Computed values

According to r2SCAN+rVV10, a surface Hf atom (bonded to 4 F and 4 O; 2.3 Å below the adsorbate-free surface's top heavy atom) beside intact adsorbed BF3 on fluorinated monoclinic HfO2(-111) surface (18.3 F/nm²) (surface concentration Γ = 0.76 nm⁻²) (remark: the surface is metastable, as it has a lower form; a bond of the surface opens) has a smallest bond length d(Hf–F) of 2.06 Å, a max. Hf-F bond distance of 2.19 Å, a smallest bond length d(Hf–O) of 2.08 Å and a max. Hf-O bond distance of 2.28 Å.